DFT results

transition-state theory on r²SCAN+rVV10 predicts that an adsorbed Fe monomer at a type-B step (triangular microfacet) on Ag(111) (remark: this method missed its lab check on barriers) has a rate per path of descending the step by a hop (25 °C) of 7300 s⁻¹, a rate per path of descending the step by a hop (100 °C) of 380000 s⁻¹, a rate per path of descending the step by a hop (250 °C) of 3.5e+07 s⁻¹ and a rate per path of descending the step by a hop (400 °C) of 4.2e+08 s⁻¹.